Calculated properties

When one impact of a neutral 25 eV Ar atom on pristine W(110) (incident along the normal, on a line that passes 0.87 Å from W at the top and 0.84 Å from W 2.1 Å below the top, slab at 0 K) is calculated with r2SCAN molecular dynamics (remark: one trajectory, not a mean), the final Ek(remaining atoms) at t = 312 fs is 3.15 eV, the potential energy change at the end of the simulation (312 fs) is 3.82 eV and the E_diss (damping into the surrounding solid, end of the 312 fs run) is 2.75 eV. When one impact of a neutral 25 eV Ar atom on initially bare Si(100), with buckled dimers (p(2×2)), after adding 10.2 Cl per nm² (incident along the normal, aimed at a point 0.1 Å from the highest atom, which is Cl, on a line that passes 0.10 Å from Cl 1.0 Å above the top and 1.68 Å from Si at the top, slab at 0 K) is calculated with r2SCAN molecular dynamics (remark: one trajectory, not a mean), the final Ek(remaining atoms) at t = 505 fs is 7.53 eV, the potential energy change at the end of the simulation (505 fs) is 11.82 eV and the E_diss (damping into the surrounding solid, end of the 505 fs run) is 5.58 eV.